Computed values

Calculations on an unsupported (001) nanosheet comprising 6 cationic layers of t-Hf$_{0.5}$Zr$_{0.5}$O$_{2}$ (P42/nmc) (planes indexed in a 3.6 × 3.6 × 5.2 Å lattice, alternating hafnium and zirconium planes, oxygen adatoms bound as peroxide at 2 per 26 Å² on each face) with r2SCAN+rVV10 (remark: not checked against measurements; the bare film is only metastable; it may have no barrier to the lower form; only metastable) yield a peroxide formation energy per added O, referenced to the clean slab and O$_{2}$ (negative = exothermic) of 0.296 eV and an IE shift vs. bare film (from bulk E$_{v}$, avg. of both faces) of 1.18 eV.
Calculations on an unsupported (112) nanosheet comprising 8 cationic layers of t-ZrO$_{2}$ (P42/nmc) (orientation given for a 3.6 × 3.6 × 5.2 Å bulk cell, top and bottom each with 1 × (O exchanged for 2 F) per 37 Å²) with r2SCAN+rVV10 (remark: not checked against measurements; the bare film is only metastable; it may have no barrier to the lower form; only metastable) yield an E$_{sub}$ per substitution of 2 F for one O on the pristine slab, using HF and producing H$_{2}$O (negative when energetically favoured) of -3.167 eV and an IE shift vs. bare film (from bulk E$_{v}$, avg. of both faces) of 1.71 eV.